Simulation summary

[r2SCAN] rhombohedral TlAgO₂ [#166]: magnetic moment = 0.00 Bohr magnetons per atom
[r2SCAN+U] monoclinic MgFeGe₂O₆ [#15]: magnetic moment = 0.00 Bohr magnetons per atom
[r2SCAN+rVV10] tetragonal KMnO₂ [#122]: magnetic moment = 0.00 Bohr magnetons per atom
[r2SCAN+rVV10] rhombohedral BiAu₃I₆ [#146]: magnetic moment = 0.00 Bohr magnetons per atom